Simulation summary

| formula | space group | case | functional | remark | largest screened d-shell local moment in the paramagnetic phase [μ_B] | largest instantaneous d-shell magnetic moment [μ_B] |
|---|---|---|---|---|---|---|
| titanium niobium oxide (TiNbO$_4$) | Cm | - | PBEsol+DMFT | - | 0.304 | 1.438 |
| magnesium manganese indium sulfide (MgMnIn$_4$S$_8$) | R3m | $\mathrm{Cl_{S}}$ (next to 3 In and 1 Mg), 1/16 substitution | PBEsol+DMFT | not the ground state | 4.796 | 4.818 |
| Cr-Pd-Pt compound CrPdPt$_3$ | Cm | - | PBEsol+DMFT | - | 3.602 | 3.831 |
| vanadium gallium oxide (V$_3$GaO$_8$) | P1 | - | PBEsol+DMFT | - | 1.031 | 1.699 |
| copper mercury fluoride (CuHgF$_5$) | P-1 | - | PBEsol+DMFT | - | 1.835 | 1.875 |
| Ru-Ir-Co compound RuIrCo | I4mm | neutral $\mathrm{Co_{Ru}}$, 27 atoms/cell | PBEsol+DMFT | - | 0.501 | 1.586 |
| vanadium titanium molybdenum sulfide (V$_2$TiMoS$_8$) | Pmm2 | - | PBEsol+DMFT | - | 0.670 | 1.834 |
| monoclinic tungsten diphosphide | - | substitutional vanadium on the W site, dopant: V, 8.33% | PBEsol+DMFT | - | 0.253 | 1.810 |